Q: What does DFT-HSE06 give for substitutional C on the Si site near the SiO2/4H-SiC(1-100) interface (4-coordinated site (all O) in amorphous SiO2, 1.3 Å away from interface 1) (remark: one site in one model; this method missed its lab check)?
A: The isotropic O-17 hyperfine coupling of the atom with the most spin (charge state +1) is -42.4 MHz.

Q: What does DFT-HSE06 give for zinc on the hafnium site near the interface of a-HfO2 on a-In3GaZn2O8 (8-coordinated site (all O) in amorphous HfO2, 0.9 Å away from interface 2) (remark: one site in one model; this method missed its lab check)?
A: The isotropic O-17 hyperfine coupling of the atom with the most spin (charge state -1) is -46.6 MHz.

Q: What does DFT-HSE06 give for V_O with 2 added F near the m-HfO2(001)/a-SiO2 interface (in the amorphous SiO2, 0.6 Å away from interface 1) (remark: one site in one model; this method missed its lab check)?
A: The isotropic O-17 hyperfine coupling of the atom with the most spin (charge state +1) is -66.1 MHz.

Task: estimate the DFT-HSE06 result for oxygen interstitial near the heterointerface of an amorphous Al2O3 film on amorphous InGaZnO4 (depth of 4.4 Å in amorphous InGaZnO4 from interface 1, 2 O neighbor(s) in charge state +2, 2 Ga and 1 Zn neighbor(s) in charge state -2) (remark: one site in one model; its depth differs with its charge; this method missed its lab check).
Answer: isotropic O-17 hyperfine coupling of the atom with the most spin (charge state +1) -54.7 MHz

Q: What does DFT-HSE06 give for oxygen interstitial near the heterointerface of an amorphous Al2O3 film on amorphous In3GaZn2O8 (2.9 Å into amorphous Al2O3 from interface 2, bonded to 2 Al + 1 In at charge +2 and to 2 Al + 1 Zn at charge -2) (remark: one site in one model; its depth differs with its charge; this method missed its lab check)?
A: The isotropic O-17 hyperfine coupling of the atom with the most spin (charge state -1) is -34.1 MHz.

Q: What does DFT-HSE06 give for oxygen interstitial near the heterointerface of an amorphous SiO2 film on amorphous InGaZnO4 (host a-SiO2, depth from interface 1: 1.8 Å, bonded neighbors: 2 Si at q = +2, 2 Si at q = -2) (remark: one site in one model; the defect moves or rebonds away from this site; this method missed its lab check)?
A: The isotropic O-17 hyperfine coupling of the atom with the most spin (charge state +1) is -51.5 MHz.

Task: estimate the DFT-HSE06 result for interstitial O near the interfaces of the Hf0.5Zr0.5O2/SiO2 stack on Si(001) (1.5 Å into the amorphous SiO2 from interface 2, the first interface of SiO2 with Hf0.5Zr0.5O2, bonded to 1 O + 1 Si at charge 0, bonded to 2 Si at charge -2) (remark: one site in one model; the defect moves or rebonds away from this site; its depth differs with its charge; this method missed its lab check).
Answer: isotropic O-17 hyperfine coupling of the atom with the most spin (charge state -1) -37.4 MHz